First-principles data

MS2 run on PbSO [P2_13] (remark: doubtful: it includes the strain energy of another functional's geometry) finished: PbO2–PbS2 mixing energy (Pa-3 endmembers as reference) = 258.3 meV atom⁻¹